Computed values

Within PET-OMat-S (machine-learned potential), InGaNAs (Cm, no. 8) is found to have a formation energy of 0.0 eV/atom.
CaAuAs (P-6m2, no. 187) was studied in r2SCAN, where its formation energy equals -1.0 eV/atom.
PdSiS (Pca21) was studied in SOGGA, where its formation energy equals -0.6 eV/atom.
Within HSE06, Cd6HgSe7 (R3m) (remark: doubtful: it includes the strain energy of another functional's geometry) is found to have a formation energy of -0.7 eV/atom.